Simulation summary

Compound, Space group, Case, Method, Remark, "Defect–dislocation binding energy at midgap E_F, q = 0 at the core and q = +2 in the bulk, positive for attraction [eV]"
Si, Fd-3m, "interstitial Ge at the Frank partial of interstitial type, Burgers vector 1/3⟨111⟩, line along ⟨110⟩, fault plane (111), core structure: 5/7 ring, with every atom fourfold, one defect per 15.4 Å of line", dielectric-dependent r2SCAN hybrid on r2SCAN geometries, "the same calculation in r2SCAN missed its lab check; the core shifts or is rebuilt, so it depends on the defects' spacing", 3.10